formula	space group	system	experimental value	method	remark	result
RuAl	-	(110) thin film, thickness ~12 Å, Mg replacing the outermost Al atoms	-	LDA	-	average nearest-neighbor distance ⟨d_NN⟩ 2.544 Å; height difference Δz between the highest and lowest atoms 11.53 Å; substituent–host nearest-neighbor distance in the film 2.687 Å
B3 AlP	-	-	smallest direct gap = 3.62 eV (zincblende, 300 K, excitonic gap, photoluminescence)	HSE	-	calculated min. direct gap 4.205 eV
WMoS₃Se	P3m1, trigonal	phosphorus dopant on a sulfur site (site 3 of 3), 16.7% P doping	-	GGA-PBE	doubtful	total spin moment m_s of the cell 0.154 μB; largest on-site spin moment 0.073 μB
Hf₃SeS₅	-	freestanding sheet	-	GGA-PBEsol	-	ΔE_f -1.5 eV atom⁻¹
CaFCl(112̄0) surface	P6₃/mmc, hexagonal	9.8-Å-thick slab	-	HSE06@PBE	-	calculated min. direct gap 6.386 eV
Nb	-	(001) thin film, thickness ~12 Å, Mo replacing the outermost Nb atoms	-	LDA	doubtful	electron work function 4.2 eV
FeNiAs₄	R3̄m, rhombohedral	germanium dopant on an arsenic site (4-fold site), 1 out of 16	-	GGA-PBEsol	-	energy of substitution -0.1 eV
TaWTe₄	P6̄m2, hexagonal	neutral tungsten vacancy, 24-atom cell, chemical potentials of the pure elements	-	r2SCAN+rVV10	doubtful: it includes the strain energy of another functional's geometry	ΔE_f 2.5 eV
Bi₂Te₃	R3̄m, rhombohedral	freestanding sheet, number of layers: 3	-	PBE+D3(BJ)	-	average nearest-neighbor distance ⟨d_NN⟩ 3.101 Å; height difference Δz between the highest and lowest atoms 27.83 Å; average interlayer distance d 10.14 Å
CuAl₆(100) surface	C2/m, monoclinic	13.3-Å-thick slab	-	EAM (force field)	-	surface energy σ 1.1 J/m²
In	-	(10-11) film, about 12 Å thick, with Sn for the outermost In	-	GGA-PBE	-	average nearest-neighbor distance ⟨d_NN⟩ 3.162 Å; height difference Δz between the highest and lowest atoms 8.338 Å; substituent–host nearest-neighbor distance in the film 3.269 Å
HfNbAl₆	C2/m, monoclinic	neutral aluminum vacancy (next to 8 Al, 2 Hf and 2 Nb), supercell of 48 atoms	-	GGA-PBE	-	density of states N(E) averaged over approximately E_F ± 0.4 eV 0.345 states/eV per atom
Ti₂ReB₂	P4/mbm, tetragonal	tungsten dopant on a rhenium site, 1 out of 6	-	MACE-MPA-0 (machine-learned potential)	-	energy of substitution 0.6 eV
Nb₂Cd₃Sb₂P₂	Cmm2, orthorhombic	-	-	WC	doubtful: it includes the strain energy of another functional's geometry	ΔE_f 0.1 eV atom⁻¹
AuZr₂(001) surface	I4/mmm, tetragonal	5.7-Å-thick slab	-	GGA-PBE	-	electron work function 3.9 eV
Hf₂GeSi₃(100) surface	C2, monoclinic	4.4-Å-thick slab	-	r²SCAN	doubtful: it includes the strain energy of another functional's geometry	surface energy σ 1.5 J/m²
ZnSO₄(100) surface	I4̄, tetragonal	5.0-Å-thick slab	-	GGA-PBE	-	conduction band minimum below the vacuum level 3.9 eV
Cs₂SnBr₂I₄	I4/mmm, tetragonal	-	-	GGA-PBEsol	-	cell length a 8.061 Å; unit cell dimension c 11.26 Å; D_calc 4.776 g cm⁻³; average nearest-neighbor distance ⟨d_NN⟩ 3.043 Å; mean nearest-neighbour distance of Br 2.649 Å
GdCo₃Ni₂	Cmmm, orthorhombic	-	-	MACE-MPA-0 (machine-learned potential)	not the ground state	Voigt–Reuss–Hill shear modulus 63.17 GPa; Hill-averaged Young's modulus 167.0 GPa; frequency of the highest optical mode at Γ in the computed cell 282.4 cm-1; Poisson's ratio (Voigt–Reuss–Hill average) 0.322; longitudinal wave velocity of the polycrystalline aggregate 5.164 km s⁻¹; transverse sound velocity v_t of the polycrystalline aggregate 2.647 km s⁻¹
GeSb₂S₄	R3m, rhombohedral	gallium dopant on a germanium site, 1 out of 4	-	rev-vdW-DF2	-	energy of substitution -0.2 eV
In5P4As	R3m	(11-20) surface, 8.5 Å film	-	GGA-PBE	-	E_vac − E_VBM 5.2 eV
TaVO5	Pmn21	(100) surface, 9.4 Å film	-	GGA-PBEsol	-	E_vac − E_VBM 6.7 eV
MgSnS₂(110) surface	P4/mmm, tetragonal	11.2-Å-thick slab	-	GGA-PBE	-	surface energy σ 0.1 J/m²
rhombohedral BiFeO₃	-	-	-	GGA-PBE	not the ground state; doubtful	density of states N(E) averaged over approximately E_F ± 0.4 eV 0.581 states/eV per atom
Fe₃Ni₂(010) surface	Fmmm, orthorhombic	5.6-Å-thick slab	-	GGA-PBEsol	-	electron work function 4.9 eV
orthorhombic KCNS(010) surface	-	16.4-Å-thick slab	-	GGA-PBE	-	E_vac − E_VBM 5.9 eV
ZrTi₂N₃	P3̄m1, trigonal	-	-	GGA-PBE	-	density of states N(E) averaged over approximately E_F ± 0.2 eV 0.357 states/eV per atom
GaAl₇As₄Sb₄	P1, triclinic	neutral arsenic vacancy (site 2 of 4), 32-atom cell, chemical potentials of the pure elements	-	r²SCAN	-	ΔE_f 3.8 eV
CsCl-type LaZn	Pm3̄m, cubic	-	-	PET-MAD-S 1.6 (machine-learned potential)	-	longitudinal wave velocity of the polycrystalline aggregate 3.119 km s⁻¹; transverse sound velocity v_t of the polycrystalline aggregate 1.518 km s⁻¹; elastic Debye temperature θ_D 170.9 K
3R-NbS2	R3m	sheet, 1 layer	-	r2SCAN+rVV10	-	density of states N(E) averaged over approximately E_F ± 0.2 eV 0.926 states/eV per atom
Mg₆Al₃BS₁₂	Pm, monoclinic	-	-	PET-MAD-S 1.6 (machine-learned potential)	-	Voigt–Reuss–Hill shear modulus 25.93 GPa; Hill-averaged Young's modulus 66.46 GPa; frequency of the highest optical mode at Γ in the computed cell 810.2 cm-1; enthalpy of mixing ΔH_mix from the Pnnm end members Mg₃B₂S₆ and Mg₃Al₂S₆ 3.180 meV per atom; Poisson's ratio (Voigt–Reuss–Hill average) 0.282; longitudinal wave velocity of the polycrystalline aggregate 6.029 km s⁻¹
Zr₂Fe	I4/mcm, tetragonal	-	band gap = 0 eV (C16, a metal, no gap)	LDA	-	calculated energy band gap 0.0 eV